First-principles data

Formula & Case & Method & Remark & Quadrupole coupling constant C_Q of ¹¹⁵In [MHz] & Asymmetry parameter of the nuclear quadrupole interaction \\
\hline
a-InGaZnO$_{4}$ (cooling rate 3 K/ps) & In atom (bonded to 5 O at 2.06 to 2.23 Å), pristine, quenched model 2 & DFT-r2SCAN & such values missed their lab check, which had only other elements; a learned potential made the glass; the sign means little, as η is near 1 & 237 & 0.92 \\